Calculated properties

With DFT-r2SCAN, we obtain for tetragonal MoNi2Al in P4/mmm (in the MoRu2Al lattice) a density of states within about 0.2 eV of the Fermi level of 1.054 states/eV per atom and a mean Fermi velocity of 3.190 10⁵ m/s.
With DFT-r2SCAN, we obtain for SrCu2Cd in R-3m a resistivity times mean free path, ρλ (in the basal plane) of 10.08 10⁻¹⁶ Ω m².
Calculations on orthorhombic NiGe2 in Pnnm with DFT-PBEsol yield an energy of formation of -0.20 eV per atom.
Calculations on ZnSiAs2 in R3m (at 6 GPa) with DFT-r2SCAN (remark: without LO-TO splitting) yield a top optical phonon of 470 cm⁻¹.